hydroxylated monoclinic ZrO2(-111), with 4.5 bridging OH per nm², C atom (bonded to H, 2 C and Hf; one of 2 alike) of intact adsorbed HfCp(NMe2)3, coverage 0.75 per nm² / r²SCAN ΔSCF on r²SCAN+rVV10 geometries (remark: its lab check passed, but had no case like this; partly dissociated, with a bond stretched by over 18%; at best metastable, as a reacted form is lower; a bond of the surface opens) / core-level C 1s binding energy (from the vacuum level of the adsorbate-free surface, calibrated to one measured line) 288.32 eV
the reaction Hf(N(CH3)2)3(NH3)* → Hf(N(CH3)2)3(NH2)* + H* on Hf/N-terminated HfN(100) / RPBE//rev-vdW-DF2 (remark: the barrier may be too low, as DFT didn't follow the whole path) / activation barrier from the adsorbed reactant 0.36 eV
isolated Sb adatom on Rh(111) at an A step (square microfacet) / RPBE (remark: not checked against measurements) / adsorption energy at the step's foot, from the free atom (negative if bound) -4.808 eV
a-Al2O3 surface, F surface density 7.2 nm⁻², ligand transfer F* + HCOOH → HCOO* + HF, which hands HCOO to a top Al atom (originally bonded to 2 O and 2 F), 1.11 nm² cell / rev-vdW-DF2//r²SCAN+rVV10 (remark: not checked against measurements; one patch of a glass that a learned potential made; the ligand ends on another atom; the surface is metastable, as it has a lower form) / reaction energy (from the separated reactants to the separated products) 0.11 eV
anatase titanium dioxide (space group I4_1/amd), missing titanium atom (V_Ti), net spin 1 μB at charge -3 and 0 μB at charge -4 / HISS (remark: one charge is never the lowest (negative U); such values missed their lab check) / vertical emission energy if radiative (electron capture at charge -3) 0.79 eV / vertical photoionization energy (electron release from charge -4) 4.34 eV
the aqueous cleavage of the Si-O bond of Si(OH)3-OB(OH)2 (a cluster model of borosilicate glass) by H3PO4 with H3O⁺, 3 further explicit waters, etchant at 1 mol/L, its parts already together, associative path / r²SCAN-D4/SMD//B3LYP-D4 (remark: this method missed its lab check) / Gibbs energy barrier at 25 °C (largest rise from the reactants or any minimum reached first) 59.5 kJ/mol / log10 of the Eyring rate per bond in s⁻¹ (25 °C, 1 mol/L of preassociated etchant) 2.4
antipolar orthorhombic (Pbca) HfO2 with Mg on 6.25% of the cation sites and compensating vacancies on 3.12% of the O sites, clamped to the polar phase's (001) plane at -2% biaxial strain, in its own lowest orientation, one quasi-random Hf30Mg2O62 cell / LDA (remark: not checked against measurements) / energy relative to the polar Pca21 film -43.0 meV per formula unit
amorphous indium-gallium oxide (2:1 In:Ga), O atom (bonded to 3 In and 1 Ga; 3.50 Å from the defect) at an O vacancy with one H 4.1 Å away (charge -1; as H on metal; the missing O was bonded to 1 In and 2 Ga; the metals nearest to the vacant site are In at 1.6 Å, In at 1.6 Å, In at 2.9 Å, In at 3.2 Å and Ga at 3.5 Å) / HSE06 on r²SCAN geometries (remark: such values missed their lab check; a learned potential made the glass; metals trap two of the electrons, and in HSE06 such forms are almost never as stable as charge +1) / quadrupole coupling C_Q of ¹⁷O -4.56 MHz
tetragonal (P42/nmc) Hf0.5Zr0.5O2 doped with Ca on 3.12% of the cation sites, with compensating vacancies on 1.56% and uncompensated vacancies on 1.56% of the O sites, stress-free, one quasi-random Zr16Hf15CaO62 cell / r²SCAN+rVV10 (remark: not checked against measurements) / mean optical permittivity 5.08
the reaction HCO* → CO* + H* on Al/Cu-terminated θ-CuAl2(101) / r²SCAN+rVV10//rev-vdW-DF2 (remark: the same calculation in rev-vdW-DF2 missed its lab check; the surface itself rearranges) / activation barrier from the adsorbed reactant 1.34 eV
zinc-blende gallium phosphide (space group F-43m), platinum replacing gallium (Pt_Ga), charge +1, spin 1, about Cs symmetry, nucleus: P with 4 Ga at 2.36 Å, 5.95 Å from the atom with the most spin, mean of 2 alike / r²SCAN on HSE06 geometries (remark: the ground state is unsure; the isotropic part lacks core polarization) / isotropic ³¹P hyperfine coupling a 27.1 MHz / axial ³¹P hyperfine coupling b (A∥ = a + 2b) 5.21 MHz
hydroxylated In2O3 (bixbyite) (111), 3.4 bridging OH/nm^2, reaction OH* + H2S → SH* + H2O (surface group's replacement), 1.78 nm² cell / transition-state theory on rev-vdW-DF2//r²SCAN+rVV10 (remark: not checked against measurements; a barrierless path may exist; the product isn't quite the equation's; the saddle may be that of another motion) / log10 of the rate constant of crossing the barrier in s⁻¹ (from an intermediate, 100 °C) 10.0 / log10 of the rate constant of crossing the barrier in s⁻¹ (from an intermediate, 200 °C) 10.4 / log10 of the rate constant of crossing the barrier in s⁻¹ (from an intermediate, 300 °C) 10.7 / log10 of the rate constant of crossing the barrier in s⁻¹ (from an intermediate, 400 °C) 11.0
H-terminated 4H-SiC(000-1) (one H per top C atom) after adsorption of 1.0 HF per nm², reaction HF(g) → HF(surface, split or whole), 0.98 nm² cell / RPBE//r²SCAN+rVV10 (remark: r2SCAN+rVV10 missed its lab check on metals; a rebuilt layer, which a real surface needn't reach; on the hexagonally stacked one of this polytype's two terraces) / mean reaction energy (from zero up to this coverage) -0.54 eV
amorphous In-Zn oxide (In:Zn = 1:3), O atom (bonded to 1 In and 3 Zn; 2.09 Å from the defect) at interstitial H (charge -1; as a hydroxyl; nearest metals In at 2.5 Å, Zn at 2.5 Å, Zn at 2.6 Å, Zn at 2.6 Å and Zn at 2.7 Å) / r²SCAN (remark: not checked against measurements; a learned potential made the glass; it may ionize in a larger cell; metals trap two of the electrons, and in HSE06 such forms are almost never as stable as charge +1; includes a lasting rearrangement of the glass; without the cell's charged background, about 0.2 eV higher per unit of positive charge; with the core hole its sign may differ) / initial-state O 1s binding-energy shift (relative to its element's mean in the defect-free film) 0.00 eV / initial-state O 1s binding-energy shift (relative to the same atom without the defect) -0.04 eV
wurtzite AlN (space group P63mc), Mn on Al's site, charge 0, spin 2, about C3v symmetry, nucleus: Al with 4 N at 1.89 to 1.90 Å, 3.06 Å from the atom with the most spin, mean of 3 alike / PBEsol on HSE06 geometries / quadrupole coupling eQVzz/h of ²⁷Al 1.92 MHz / net spin on the atom (in its Voronoi cell) 0.005 electrons
IrAl3 (space group P6_3/mmc), Na3As-type structure, in shear on (01-10) along [2-1-10], other stresses relaxed / r²SCAN / distance between the Ir-Al neighbours that the load stretches most (at 0% shear strain) 2.793 Å / distance between the Ir-Al neighbours that the load stretches most (at 1.4% shear strain) 2.819 Å / distance between the Ir-Al neighbours that the load stretches most (at 3.5% shear strain) 2.859 Å / distance between the Ir-Al neighbours that the load stretches most (at 7% shear strain) 2.937 Å / distance between the Ir-Al neighbours that the load stretches most (at 10.5% shear strain) 3.047 Å / distance between the Ir-Al neighbours that the load stretches most (at 14% shear strain) 3.149 Å
NiCl2(10-14) with one added NiCl2 unit, reaction Ni* + Cl* + HI(g) → NiI* + HCl(g) at the added Ni atom (originally bonded to 4 Cl), 1.44 nm² cell / r²SCAN+rVV10 (remark: not checked against measurements) / reaction energy of the ligand's uptake -0.32 eV
gas-phase silyl group transfer between MoOF4 and SiHCl3 producing MoO(SiCl3)F3 and HF / ωB97M-V//ωB97X-D3(BJ) (ωB97X-V for some structures) (remark: not checked against measurements) / activation enthalpy at 298 K (from separated reactants, singlet path) 202.7 kJ/mol
Mo3Al (space group Pm-3n), vacancy-mediated nickel diffusion, on Mo's site, paired with a vacancy of Mo / PBEsol on r²SCAN geometries (remark: the same calculation in r2SCAN missed its lab check; an upper bound) / activation energy of diffusion at a fixed vacancy concentration 2.39 eV
monoclinic hafnium oxide (space group P2_1/c), indium–hydrogen defect pair (In_Hf–H_i), charge -1, spin 1/2, about C1 symmetry, nucleus: O with 4 Hf at 2.12 to 2.28 Å, 2.14 Å from the atom with the most spin / PBEsol on HSE06 geometries (remark: this charge is never the stable one) / isotropic ¹⁷O hyperfine coupling a -0.32 MHz / axial ¹⁷O hyperfine coupling b (A∥ = a + 2b) -5.98 MHz / net spin on the atom (in its Voronoi cell) 0.076 electrons
MgZnO2 (Pmc21) with 6.25% of the Mg sites occupied by Sn (1.3×10²¹ cm⁻³), ordered alloy, periodic array of neutral dopants, at the undoped r2SCAN lattice, no spin-orbit coupling / TASK on r²SCAN geometries (remark: not checked against measurements) / calculated mean energy of the lowest impurity band in the gap (above the valence band edge) 0.12 eV / calculated bottom of the lowest impurity band in the gap (above the valence band edge) 0.08 eV / calculated top of the lowest impurity band in the gap (above the valence band edge) 0.15 eV / filling of the lowest impurity band in the gap 100 % / share on Sn of the lowest impurity band in the gap 0.0 % / share on Sn's neighbors of the lowest impurity band in the gap 20 %
hydroxylated α-cristobalite SiO2(101) (single silanols, 4.9 OH/nm²), band of the Si-O stretch of O bonded to La and Si (mixed with the antisymmetric Si-O stretch of O bonded to La and two Si; one mode per cell) at the reacting site before the step La-O-H* + Hf(NMe2)4 → La-O-Hf(NMe2)3* + HNMe2 (earlier: LaCp3 binds at O-H and loses Cp as CpH, then H2O replaces the grafted group's Cp with OH, releasing CpH (twice)), 1.6 nm² cell / r²SCAN+rVV10 (remark: other bonds also changed, which the equation doesn't show) / mean length of the stretching bonds 1.588 Å / Cartesian force constant between the bond's two atoms (along the bond) 31.6 eV/Å² / share of the named motion in the band 39 %
amorphous In-Ga-Zn oxide (In:Ga:Zn = 2:1:3), O atom (bonded to 2 In and 1 Ga; 3.14 Å from the defect) at interstitial H (charge +1; as a hydroxyl; nearest metals In at 2.5 Å, In at 2.7 Å, In at 2.8 Å, Zn at 2.9 Å and Zn at 3.1 Å) / r²SCAN (remark: not checked against measurements; a learned potential made the glass; without the cell's charged background, about 0.2 eV higher per unit of positive charge; with the core hole its sign may differ) / initial-state O 1s binding-energy shift (relative to its element's mean in the defect-free film) 0.12 eV / initial-state O 1s binding-energy shift (relative to the same atom without the defect) 0.02 eV
gaseous SiFCl2I, name: dichlorofluoroiodosilane / binary-encounter-Bethe (BEB) theory on G0W0 levels//ωB97X-D3(BJ) (remark: not checked against measurements) / electron-impact ionization rate coefficient (Maxwellian electrons, kT = 2 eV) 3.2e-16 m³/s / electron-impact ionization rate coefficient (Maxwellian electrons, kT = 3 eV) 2.9e-15 m³/s / electron-impact ionization rate coefficient (Maxwellian electrons, kT = 5 eV) 2e-14 m³/s / electron-impact ionization rate coefficient (Maxwellian electrons, kT = 10 eV) 1.1e-13 m³/s
parallel CdCl2/ZrSe2 bilayer (CdCl2 on top) in AbC CaB stacking, sites lettered from the bottom, anions in capitals, strained to a common lattice / rev-vdW-DF2 (remark: not checked against measurements) / electrostatic potential step (vacuum above minus below) 89.0 mV
vitreous HfSiO4, reaction Si-O + CH3OH → Si-OCH3 + H-O of one molecule with one Si-O bond, mean over 3 typical bonds / r²SCAN+rVV10 (remark: barely checked against measurements; a learned potential made the glass; probably about 0.2 eV too low, to judge by coupled cluster on molecules; the search is unsure in glasses with a metal; at some sites the attacked bond doesn't fully break; at some sites a higher saddle may lie on the way; at some sites it includes the molecule's move from another atom, where it may react more easily) / activation barrier (from the molecule's lowest state beside the bond) 1.62 eV
bare Ta(110), reaction MoCl4* → MoCl3* + Cl* (further dissociation; following MoCl5 → MoCl4* + Cl*; the grafted Mo is bonded to four Ta of the surface), 1.23 nm² cell / transition-state theory on rev-vdW-DF2//r²SCAN+rVV10 (remark: not checked against measurements; a lower path may exist; the starting surface has a lower form) / log10 of the rate constant of crossing the barrier in s⁻¹ (100 °C) 11.7 / log10 of the rate constant of crossing the barrier in s⁻¹ (200 °C) 12.0 / log10 of the rate constant of crossing the barrier in s⁻¹ (300 °C) 12.1 / log10 of the rate constant of crossing the barrier in s⁻¹ (400 °C) 12.2
gas-phase proton-transfer reaction SiH2I2 + CH3C(O)OH → SiH2IOC(CH3)(O) + HI / transition-state theory with Eckart tunneling on ωB97M-V//ωB97X-D3(BJ) (remark: this method missed its lab check on rates) / log10 of the reaction probability per collision (100 °C, high-pressure limit) -12.4 / log10 of the reaction probability per collision (200 °C, high-pressure limit) -11.0 / log10 of the reaction probability per collision (300 °C, high-pressure limit) -10.1 / log10 of the reaction probability per collision (400 °C, high-pressure limit) -9.4
substitutional Nb at the W site 3.1 Å below the Si-terminated (112) surface of tetragonal WSi2 / r²SCAN+rVV10 on rescaled rev-vdW-DF2 geometries (remark: the same calculation in rev-vdW-DF2 missed its lab check on pure metals) / substitution energy (Nb taken from solid Nb, W returned to solid W) -0.37 eV / segregation energy (from the like site 5.1 Å deep, negative if this site is favored) -0.07 eV
wz-AlN:Zn,Ge with 12.5% Zn and 12.5% Ge as percentages of all cation sites, stress-free, one quasi-random Al36Zn6Ge6N48 cell, uniform polarization reversal through the layered hexagonal structure / GGA-PBEsol (remark: not checked against measurements) / switching barrier 263.6 meV per formula unit / energy of the reversed state relative to the start, with the dopants left in place -3.3 meV per formula unit / spontaneous polarization (half the charge switched along c) 134.9 μC/cm²
gas-phase proton-transfer reaction WO(OH)F3 + H2O → WO(OH)2F2 + HF / r²SCAN-D4//ωB97X-D3(BJ) (remark: the same calculation in ωB97M-V missed its lab check on activation energies; the saddle lies below the separated products) / activation enthalpy at 298 K (from separated reactants, singlet path) -7.5 kJ/mol
gas-phase proton-transfer reaction Al(CH3)3 + CH3SH → Al(CH3S)(CH3)2 + CH4 / transition-state theory with Eckart tunneling on ωB97M-V//ωB97X-D3(BJ) (remark: this method missed its lab check on rates) / log10 of the rate constant in cm³ molecule⁻¹ s⁻¹ (100 °C, high-pressure limit) -17.2 / log10 of the rate constant in cm³ molecule⁻¹ s⁻¹ (200 °C, high-pressure limit) -16.6 / log10 of the rate constant in cm³ molecule⁻¹ s⁻¹ (300 °C, high-pressure limit) -16.1 / log10 of the rate constant in cm³ molecule⁻¹ s⁻¹ (400 °C, high-pressure limit) -15.7